{"formula": "Sn(NMe2)4 adsorbed on α-cristobalite SiO2(101) with 4.9 Si-CH3 per nm²", "case": "coverage 0.61 × 10¹⁴ cm⁻², molecular state", "xc": "ωB97M-V//r2SCAN+rVV10", "remark": "not checked against measurements; at best metastable, as a reacted form is lower in r2SCAN+rVV10", "adsorption energy (negative if bound) [eV]": -0.69}
{"formula": "AlMe3 adsorbed on hydroxylated bixbyite Y2O3(111), with 3.1 bridging OH per nm²", "case": "coverage 0.52 per nm², intact", "xc": "HSE06-D3//r2SCAN+rVV10", "remark": "not checked against measurements; counts from the monomer, though the vapour can be largely dimers", "adsorption energy (negative if bound) [eV]": -2.92}
{"formula": "SiH2F2 adsorbate on the silicon-terminated (111) face of TiSi2 in the C54 structure", "xc": "r2SCAN+rVV10//rev-vdW-DF2", "remark": "the same calculation in rev-vdW-DF2 missed its lab check; some starts fell apart, so it may be short-lived", "adsorption energy (negative if bound) [eV]": -0.45, "formation energy (against HF(g), SiH4(g) and H2(g)) [eV]": -3.06}
{"formula": "OH adsorbed on hydroxylated anatase TiO2(001), with 4.7 terminal OH per nm²", "case": "coverage 0.78 × 10¹⁴ cm⁻², molecular state", "xc": "ωB97M-V//r2SCAN+rVV10", "remark": "not checked against measurements; the real surface's reconstruction is left out", "adsorption energy (negative if bound) [eV]": -0.56}